Simulation summary

formula	case	method	remark	result
Si at the Σ11 (113)[1-10] symmetric tilt grain boundary in fcc Al	one solute atom per 0.93 nm²	DFT (PBEsol)	only its sign in r2SCAN was checked against measurements	effect of solute on work of separation, per solute atom, Rice-Wang (positive = cohesion-enhancing, negative = embrittling), ground-state solute site on either fracture surface -0.09 eV
N atom at the [1-100]-axis symmetric tilt grain boundary on the (11-22) plane of hcp Ru	1 solute atom per 0.95 nm²	RPBE	only its sign in r2SCAN was checked against measurements	effect of solute on work of separation, per solute atom, Rice-Wang (positive = cohesion-enhancing, negative = embrittling), ground-state solute site on either fracture surface -2.13 eV
Ru substituting for Ni at the Σ3 (111)[1-10] symmetric tilt grain boundary in CsCl-type NiAl	one solute atom per 0.57 nm²	RPBE	not checked against measurements	effect of solute on work of separation, per solute atom, Rice-Wang (positive = cohesion-enhancing, negative = embrittling), ground-state solute site on either fracture surface 0.02 eV
Pb segregated at the Σ5 (310)[001] symmetric tilt grain boundary in fcc Cu	1 solute atom per 0.81 nm²	RPBE	only its sign in r2SCAN was checked against measurements	effect of solute on work of separation, per solute atom, Rice-Wang (positive = cohesion-enhancing, negative = embrittling), ground-state solute site on either fracture surface -1.05 eV
W substituting for Al at the Σ3 (111)[1-10] symmetric tilt grain boundary in CsCl-type RhAl	one solute atom per 0.61 nm²	r2SCAN meta-GGA	not checked against measurements; the fracture surfaces are metastable	effect of solute on work of separation, per solute atom, Rice-Wang (positive = cohesion-enhancing, negative = embrittling), ground-state solute site on either fracture surface -1.42 eV; W<sub>sep</sub>(segregated) − W<sub>sep</sub>(clean), solute at the lowest-energy site on either fracture surface -0.37 J/m^2; surface binding energy of the solute with respect to a substitutional site in bulk RhAl, most stable site on either fracture surface, negative for binding -1.95 eV
sulfur solute at the Σ5 (310)[001] coincidence-site-lattice symmetric tilt boundary in bcc molybdenum	1 solute atom per 0.78 nm²	RPBE	only its sign in r2SCAN was checked against measurements	effect of solute on work of separation, per solute atom, Rice-Wang (positive = cohesion-enhancing, negative = embrittling), ground-state solute site on either fracture surface -2.44 eV
S at the CSL interface of Cu(111) with two graphene layers	one solute in every 0.66 nm², 12:13 surface cells coincident, 16.1° twist, graphene lattice strained by -1.5% and -1.5%	rev-vdW-DF2	the same calculation in r2SCAN missed its lab check; an idealized interface, with no sites tried inside the graphene	change in work of separation per solute atom (Rice-Wang model, solute left on the graphene surface, negative for embrittlement) 3.22 eV
W at the Σ9 (221)[1-10] symmetric tilt grain boundary in fcc Rh	one solute atom per 0.87 nm²	r2SCAN meta-GGA	only its sign was checked against measurements; the host has moments that may be an artifact	effect of solute on work of separation, per solute atom, Rice-Wang (positive = cohesion-enhancing, negative = embrittling), ground-state solute site on either fracture surface -0.20 eV; W<sub>sep</sub>(segregated) − W<sub>sep</sub>(clean), solute at the lowest-energy site on either fracture surface -0.04 J/m^2
Cu substituting for Co at the coincidence interface of Si-terminated CoSi2(111) with Ta-terminated WC-type TaN(0001)	area per solute 0.86 nm², supercell with 7:12 surface cells, rotation angle 10.9°, in-plane strains in TaN of -2.2% and -2.2%	r2SCAN meta-GGA	this method missed its lab check; an idealized interface, with no sites tried inside the TaN; the conductor would break within itself first	Rice-Wang change in work of separation per solute atom, solute on the TaN fracture surface (negative if embrittling) 0.37 eV; change in Griffith work of interfacial separation due to the solute, per unit area, solute on the TaN free surface after cleavage 0.07 J/m^2
S-for-Mo substitution at the CSL interface of tetragonal MoSi<sub>2</sub>(110) and WC-type TaN(0001) (Ta-terminated)	area per solute 0.71 nm², supercell with 4:9 surface cells, rotation angle 0.1°, in-plane strains in TaN of 2.8% and 2.5%	DFT (PBEsol)	the same calculation in r2SCAN missed its lab check; an idealized interface, with no sites tried inside the TaN; the conductor would break within itself first	Rice-Wang change in work of separation per solute atom, solute on the MoSi<sub>2</sub> fracture surface (negative if embrittling) -2.75 eV
interfacial P in the Rh(111)/Si<sub>3</sub>N<sub>4</sub>(0001) coincidence interface (beta polymorph of Si<sub>3</sub>N<sub>4</sub>)	area per solute 1.56 nm², supercell with 25:3 surface cells, rotation angle 30°, in-plane strains in Si<sub>3</sub>N<sub>4</sub> of 2% and 2%	DFT (PBEsol)	the same calculation in r2SCAN missed its lab check; an idealized interface, with no sites tried inside the Si3N4; includes a transfer of charge that parted faces wouldn't have	Rice-Wang change in work of separation per solute atom, solute on the Si<sub>3</sub>N<sub>4</sub> fracture surface (negative if embrittling) 2.06 eV
C-doped Ir(111)/bcc Ta(110) coincidence interface	A = 0.77 nm² per solute, coincidence lattice of 6:5 surface meshes, azimuthal rotation 19.5°, Ta strained by 0.8% and -1.3%	RPBE	the same calculation in r2SCAN missed its lab check; an idealized interface, with no sites tried inside the Ta; the conductor would break within itself first	solute-induced change in the work of separation per solute atom in the Rice-Wang model, solute on the Ta side after fracture (negative = embrittling) -1.22 eV
interfacial B in the Ru(0001)/Ti-TiN(111) coincidence interface (Ti-terminated TiN)	area per solute 1.01 nm², supercell with 16:13 surface cells, rotation angle 13.9°, in-plane strains in TiN of 0.3% and 0.3%	DFT (PBEsol)	the same calculation in r2SCAN missed its lab check; an idealized interface, with no sites tried inside the TiN; the conductor would break within itself first	Rice-Wang change in work of separation per solute atom, solute on the TiN fracture surface (negative if embrittling) 0.88 eV
Nb-segregated Mo(110)/TiN(001) coincidence interface	area per solute 0.84 nm², supercell with 12:10 surface cells, rotation angle 26.2°, in-plane strains in TiN of -1.9% and -4.1%	RPBE	the same calculation in r2SCAN missed its lab check; an idealized interface, with no sites tried inside the TiN; the fracture surfaces are metastable	solute-induced change in the work of separation per solute atom in the Rice-Wang model, solute on the Mo side after fracture (negative = embrittling) 0.03 eV
S segregated at the Σ5 (210)[001] symmetric tilt grain boundary in fcc Ir	1 solute atom per 0.83 nm²	r2SCAN meta-GGA	only its sign was checked against measurements; the fracture surfaces are metastable	effect of solute on work of separation, per solute atom, Rice-Wang (positive = cohesion-enhancing, negative = embrittling), ground-state solute site on either fracture surface -3.58 eV; W<sub>sep</sub>(segregated) − W<sub>sep</sub>(clean), solute at the lowest-energy site on either fracture surface -0.69 J/m^2
interstitial H at the Σ5 (310)[001] symmetric tilt grain boundary in fluorite NiSi2	one solute atom per 0.92 nm²	RPBE	not checked against measurements; the fracture surfaces are metastable; the cut leaves faces that lie above the crystal's plain ones	effect of solute on work of separation, per solute atom, Rice-Wang (positive = cohesion-enhancing, negative = embrittling), ground-state solute site on either fracture surface -0.74 eV